Crystal & Symmetry & Functional & Distance to the next valence band [eV] \\
\hline
Ba$_3$PdBi$_2$ & Pnma & r2SCAN+rVV10 & 0.00 \\